Simulation summary

Q: What does HISS give for the (10-10) surface of Sr2Au3Ga6 in P-62m (13.6 Å film)?
A: The calculated band gap is 0.00 eV.

Q: What does DFT-r2SCAN give for the orthorhombic BaH2TeO2F4 (100) surface in Pmn21 (t_film = 4.1 Å)?
A: The surface energy per unit area is 0.24 J/m^2.

Task: estimate the DFT-PBEsol result for the (11-20) surface of rhombohedral BiInO3 (bismuth indate) in R3c (t_film = 11.7 Å).
Answer: surface energy per unit area 1.00 J/m^2

Q: What does PET-OMat-S (machine-learned potential) give for the hexagonal CaPtGe (10-10) surface in P-62m (t_film = 18.2 Å)?
A: The surface energy per unit area is 0.86 J/m^2.

Task: estimate the DFT-HSE06 result for the (100) surface of ZrNb2N in P4/nmm (6.6 Å film).
Answer: mean density of states in a window of roughly ±0.2 eV centred on EF 0.635 states/eV per atom

Task: estimate the DFT-r2SCAN result for Cd substituting for In in InGaBAs3 in Imm2 (1 in 5).
Answer: substitution energy E_sub 0.50 eV

Q: What does DFT-HSE06 give for the orthorhombic CaPb2Te3 (010) surface in Immm (t_film = 9.6 Å)?
A: The surface energy per unit area is 0.25 J/m^2.

Q: What does DFT-r2SCAN give for the (11-20) surface of hexagonal LiBC (lithium borocarbide) in P63/mmc (t_film = 5.5 Å)?
A: The EA is 3.15 eV.

Q: What does r²SCAN+rVV10 give for substitutional indium on the cadmium site (site 4 of 7) in monoclinic Cd7SSe2Te4 in Cm (site fraction 1/14)?
A: The substitution energy E_sub is 0.85 eV.

Q: What does HISS give for the rhombohedral MgLa2MnO6 (11-20) surface in R-3 (t_film = 5.5 Å)?
A: The IP is 7.50 eV.

Task: estimate the DFT-r2SCAN result for the trigonal Ga2AlAs3 (10-10) surface in P31m (t_film = 12.0 Å).
Answer: IP 5.39 eV

Q: What does r²SCAN+rVV10 give for Fe substituting for Ga (next to 1 In, 1 S and 2 Se) in a sheet of InGa3Se3S (1 in 12)?
A: The EA is 5.06 eV.